First-principles data

hexagonal tantalum nitride (P-6m2), WC structure, uniaxial tensile stress along [2-1-10] superimposed on a constant 2 GPa hydrostatic tension, stress and strain measured from the hydrostatically prestressed state by DFT (r2SCAN) → Ta-N bond length (most elongated bond of this type) under a tensile strain of 0% 2.230 Å, Ta-N bond length (most elongated bond of this type) under a tensile strain of 1% 2.237 Å, Ta-N bond length (most elongated bond of this type) under a tensile strain of 2.5% 2.248 Å, Ta-N bond length (most elongated bond of this type) under a tensile strain of 5% 2.268 Å, Ta-N bond length (most elongated bond of this type) under a tensile strain of 7.5% 2.288 Å, Ta-N bond length (most elongated bond of this type) under a tensile strain of 10% 2.309 Å